DFT results

Crystal  Space group  Case  Functional  Remark  Result
(100) ZrCuSiAs surface  P4/nmm, no. 129  7.3 Å thick film  DFT (LDA)  -  work function 4.78 eV
WMoO6  Pm  sheet, 2 layers  vdW-DF-C09  doubtful  electron affinity 6.99 eV
Al₃PAs₂  Imm2, no. 44  neutral antisite As on the P sublattice (As_P), 30 atoms/cell  DFT-PBEsol  -  computed widest gap near the Fermi level 1.354 eV; computed gap between filled and empty levels 1.354 eV
HfTiO₄  P2₁2₁2, no. 18  neutral Hf vacancy (V_Hf), 24-atom cell, μi = μi(pure element)  DFT-PBE  doubtful: it includes the strain energy of another functional's geometry  formation energy 16.24 eV
In₃P₂Sb  Imm2, no. 44  -  HSEsol  -  computed band gap 0.50 eV
(100) In₃PAsSb surface  Imm2, no. 44  4.4 Å thick film  DFT-r2SCAN  -  surface energy 0.45 J/m2
B2 NiMn  Pm-3m  (110) surface, 6.2 Å film  DFT-PBE  -  work function 4.55 eV
Bi₂Sb₂Se₃Te₃  -  neutral antisite Te on the Se sublattice (Te_Se) (next to 1 Bi and 2 Sb) in a sheet, 20-atom cell, μi = μi(pure element)  PET-OMat-S (machine-learned potential)  -  formation energy 0.11 eV